Computed values

Crystal & Space group & System & Functional & Remark & Result & expt. \\
\hline
Ga3AlSb4 & P3m1 & As substituting for Sb (site 1 of 4), 1 in 16 & PBE & - & ΔE_sub -0.19 eV & - \\
scandium orthoaluminate (ScAlO3) & No. 12 & (001) surface, slab thickness = 12.8 Å & SevenNet-l3i5 (machine-learned potential) & - & surface energy per unit area 0.97 J/m2 & - \\
ordered HgSe0.25S0.75 & No. 215 & phosphorus dopant on a sulfur site, 1 out of 12 & PBEsol & - & lattice parameter a 5.946 Å; mean dopant–neighbour distance over the 4 closest atoms 2.445 Å; relative change in volume per atom -0.360 % & - \\
PbSeTeZn & No. 160 & 2D form, 2-layer & LDA & doubtful & electron affinity (EA) 4.69 eV & - \\
NiAs-type chromium(II) telluride & - & (10-10) surface, slab thickness = 7.0 Å & LDA & - & work function 4.70 eV & - \\
Mo3Se3Te5Zr & No. 6 & 2D form, 2-layer & r2SCAN+rVV10 & doubtful & work function 5.47 eV & - \\
ZnSiN2 & R3m & (11-20) surface, 4.6 Å film & PBE & - & electron affinity (EA) 4.53 eV & - \\
vanadium-gallium (V3Ga) & No. 65 & (010) surface, slab thickness = 6.2 Å & r2SCAN+rVV10 & - & work function 4.71 eV & - \\
diamond (carbon) & - & (111) surface, H-terminated 10.3 Å slab & r2SCAN & - & calculated bandgap energy 3.20 eV & bulk C (diamond, Fd-3m): band gap = 5.48 eV (CVD) \\
Cl4K2Mg & No. 139 & (100) surface, slab thickness = 7.4 Å & PBE+D3(BJ) & - & calculated bandgap energy 4.15 eV & - \\
molybdenum(IV) selenide (MoSe2) & No. 11 & 2D form, 1L & LDA & doubtful: the k-mesh, or the interpolation on it, may be too coarse & work function 5.33 eV & MoSe2 (phase not stated): work function = 4.3 eV (monolayer, 298 K, n-type, transferred onto graphene on SiC, Kelvin probe microscopy) \\
GeSnO4 & Cmmm & (100) surface, 6.5 Å film & PBE & - & ionization potential 8.11 eV & - \\
B2InN3 & No. 167 & 2D form, 2-layer & rev-vdW-DF2 & - & ionization potential 5.66 eV & - \\
InSbSe3 & No. 160 & 2D form, 2-layer & PBE+D3(BJ) & - & orientationally averaged effective hole mass (harmonic average) 0.472 m₀ & - \\
PdCo3Ni3AgIn4 & Pm & - & PBE & - & net spin moment 0.36 μ_B/atom & - \\
rutile SnO2 & P42/mnm & neutral O interstitial, 24-atom cell, Sn-rich & PET-OMat-S+D3(BJ) (machine-learned potential) & - & formation energy 4.94 eV & - \\